DFT results

Al-doped rutile TiO₂ with 2 Al replacing Ti and 1 O vacancy per 8 formula units, film orientation: (100), biaxial strain: +1%, space group: P1, configuration: lowest in energy found, axes: ideal rutile cell by LDA (remark: the same calculation in PBEsol on the r2SCAN+rVV10 structure missed its lab check) => electronic dielectric constant along a 5.57, ε^∞_bb 5.69, ε∞ (E ∥ c) 6.55
LaScO₃ perovskite, P1̄ film in (110) orientation, strained 0% along both in-plane directions, a ≤ b in the pseudocubic basis by PBEsol on r²SCAN+rVV10 geometries (remark: this method missed its lab check) => electronic dielectric constant along a 4.99, ε^∞_bb 5.14, ε∞ (E ∥ c) 5.14
anatase TiO2 with 1 Sn for Ti in 8 formula units, (001) film at +2% biaxial strain, space group P-42m, the ideal anatase cell's axes a ≤ b by LDA (remark: the same calculation in PBEsol on the r2SCAN+rVV10 structure missed its lab check) => electronic dielectric constant along a 6.44, ε^∞_bb 6.44, ε∞ (E ∥ c) 6.07
B/F co-substituted anatase TiO₂ with 1 B on the Ti sublattice and 1 F on the O sublattice per 8 f.u., most stable of the configurations tested, unstressed, P1 space group, axes in the ideal anatase setting with a ≤ b by PBEsol (remark: the same calculation in PBEsol on the r2SCAN+rVV10 structure missed its lab check) => electronic dielectric constant along a 5.95, ε^∞_bb 5.59, ε∞ (E ∥ c) 5.71
rock-salt MgO with 2 Be for Mg in 16 formula units, one quasi-random cell, (001) film clamped to the lattice of NbN, space group P1, pseudocubic axes a ≤ b by PBEsol (remark: the same calculation in PBEsol on the r2SCAN+rVV10 structure missed its lab check) => electronic dielectric constant along a 3.27, ε^∞_bb 3.28, ε∞ (E ∥ c) 3.16
RP Sr₃Hf₂O₇, stress-free crystal, space group 36 (Cmc21), undistorted RP cell directions, a no longer than b by PBEsol (remark: the same calculation in PBEsol on the r2SCAN+rVV10 structure missed its lab check) => electronic dielectric constant along a 4.22, ε^∞_bb 4.22, ε∞ (E ∥ c) 4.19
Ruddlesden-Popper Sr4Ti3O10 with 2 Al for Ti and 1 O vacancy in 2 formula units, lowest arrangement found, stress-free, space group Amm2, the ideal Ruddlesden-Popper cell's axes a ≤ b by PBEsol on r²SCAN+rVV10 geometries (remark: this method missed its lab check) => electronic dielectric constant along a 4.94, ε^∞_bb 4.94, ε∞ (E ∥ c) 4.85
(110)-oriented TiO₂/SiO₂ superlattice in the rutile structure, 1 and 1 cation planes in turn, stress-free, space group Pmm2, the ideal rutile cell's axes a ≤ b by PBEsol (remark: the same calculation in PBEsol on the r2SCAN+rVV10 structure missed its lab check) => electronic dielectric constant along a 5.36, ε^∞_bb 5.36, ε∞ (E ∥ c) 6.19
TiO₂ in the rutile structure with Al on 1 of the Ti sites and H on 1 of the interstitial sites in 8 formula units, lowest-energy config. found, film: (110), biaxial strain: 0%, SG P1, axes: ideal rutile with a ≤ b by PBEsol (remark: the same calculation in PBEsol on the r2SCAN+rVV10 structure missed its lab check) => electronic dielectric constant along a 6.37, ε^∞_bb 6.45, ε∞ (E ∥ c) 7.46
rutile TiO2 with 2 Ga for Ti and 1 O vacancy in 8 formula units, lowest arrangement found, (110) film at -2% biaxial strain, space group Cm, the ideal rutile cell's axes a ≤ b by PBEsol on r²SCAN+rVV10 geometries (remark: this method missed its lab check; for one orientation of the dopants) => electronic dielectric constant along a 5.94, ε^∞_bb 5.94, ε∞ (E ∥ c) 6.73
TiO₂ anatase, (101)-oriented film under 0% biaxial strain, space group I41/amd, axes of the ideal anatase cell by PBEsol on r²SCAN+rVV10 geometries (remark: this method missed its lab check) => electronic dielectric constant along a 6.88, ε^∞_bb 6.88, ε∞ (E ∥ c) 6.29
anatase TiO₂ supercell of 8 formula units with 2 Ti replaced by La and 2 Li added interstitially, lowest-energy configuration found, relaxed to zero stress, space group P1̄, parent anatase axes with a ≤ b by PBEsol on r²SCAN+rVV10 geometries (remark: this method missed its lab check; the anatase cell is partly reconstructed) => electronic dielectric constant along a 5.91, ε^∞_bb 5.49, ε∞ (E ∥ c) 5.31
anatase-type TiO₂ with Ti-site co-doping by 1 Be and 2 Sb per 8 formula units, most stable of the configurations tested, unstressed, P1 space group, axes in the ideal anatase setting with a ≤ b by LDA (remark: the same calculation in PBEsol on the r2SCAN+rVV10 structure missed its lab check) => electronic dielectric constant along a 5.31, ε^∞_bb 5.39, ε∞ (E ∥ c) 5.18
perovskite (SrTiO₃)_8 cell with Mg occupying 1 and Nb occupying 2 of the Ti positions, minimum-energy configuration among those sampled, fully optimized, P1 symmetry, a ≤ b ≤ c in pseudocubic notation by PBEsol (remark: the same calculation in PBEsol on the r2SCAN+rVV10 structure missed its lab check; its symmetry isn't settled) => electronic dielectric constant along a 5.67, ε^∞_bb 5.65, ε∞ (E ∥ c) 5.58
perovskite SrHfO₃ with 1 Hf replaced by Sc and 1 O by F in a supercell of 8 formula units, minimum-energy configuration among those sampled, fully optimized, P1 symmetry, a ≤ b ≤ c in pseudocubic notation by PBEsol (remark: the same calculation in PBEsol on the r2SCAN+rVV10 structure missed its lab check) => electronic dielectric constant along a 4.39, ε^∞_bb 4.28, ε∞ (E ∥ c) 4.39
(111) superlattice composed of the perovskites SrTiO₃ and LaAlO₃, alternating 3 and 1 cation layers, stress-free, space group P1, pseudocubic axes with a ≤ b ≤ c by PBEsol (remark: the same calculation in PBEsol on the r2SCAN+rVV10 structure missed its lab check) => electronic dielectric constant along a 5.63, ε^∞_bb 5.67, ε∞ (E ∥ c) 5.69
SrTiO₃ perovskite, (001) film at +0.5% biaxial strain, space group Ima2, pseudocubic axes a ≤ b by PBEsol (remark: the same calculation in PBEsol on the r2SCAN+rVV10 structure missed its lab check; its symmetry isn't settled) => electronic dielectric constant along a 6.05, ε^∞_bb 6.05, ε∞ (E ∥ c) 6.23
RP Sr₃Ti₂O₇, (001)-oriented film under -1% biaxial strain, space group I4/mmm, axes of the ideal Ruddlesden-Popper cell with a ≤ b by PBEsol on r²SCAN+rVV10 geometries (remark: this method missed its lab check) => electronic dielectric constant along a 5.57, ε^∞_bb 5.57, ε∞ (E ∥ c) 5.23
perovskite LaYbO3, stress-free, space group Pnma, pseudocubic axes a ≤ b ≤ c by PBEsol on r²SCAN+rVV10 geometries (remark: this method missed its lab check) => electronic dielectric constant along a 4.72, ε^∞_bb 4.72, ε∞ (E ∥ c) 4.51
(100)-oriented TiO₂/SiO₂ superlattice in the rutile structure, alternating 3 and 1 cation planes, zero stress, space group P2/m, ideal rutile axes by PBEsol on r²SCAN+rVV10 geometries (remark: this method missed its lab check) => electronic dielectric constant along a 6.13, ε^∞_bb 6.15, ε∞ (E ∥ c) 7.77
RP Sr₂TiO₄, I4/mmm space group, no applied stress, a ≤ b in the frame of the ideal RP cell by r²SCAN+rVV10 (remark: not checked against measurements; from finite fields, so perhaps 2-3% low) => electronic dielectric constant along a 4.62, ε^∞_bb 4.62, ε∞ (E ∥ c) 4.43
Mg-doped rutile TiO₂ with 1 Mg replacing Ti and 1 O vacancy per 8 formula units, most stable configuration found, (101)-oriented film pseudomorphic on IrO₂, P1 symmetry, axes of the ideal rutile cell by PBEsol (remark: the same calculation in PBEsol on the r2SCAN+rVV10 structure missed its lab check; for one orientation of the dopants) => electronic dielectric constant along a 6.19, ε^∞_bb 6.02, ε∞ (E ∥ c) 6.85
SrTiO₃ (perovskite, 8 f.u. cell, 4 Ba in place of Sr), one quasi-random cell, (001) film clamped to the lattice of SrRuO3, space group P42mc, pseudocubic axes a ≤ b by LDA (remark: the same calculation in PBEsol on the r2SCAN+rVV10 structure missed its lab check; for one orientation of the dopants) => electronic dielectric constant along a 6.43, ε^∞_bb 6.43, ε∞ (E ∥ c) 5.95
(110)-oriented TiO₂/HfO₂ superlattice in the rutile structure, layers alternately 2 and 1 cation planes thick, unstressed P1̄ cell, parent rutile coordinate system with a ≤ b by PBEsol on r²SCAN+rVV10 geometries (remark: this method missed its lab check; the rutile cell can't hold a distortion that may lower it) => electronic dielectric constant along a 5.83, ε^∞_bb 5.78, ε∞ (E ∥ c) 6.96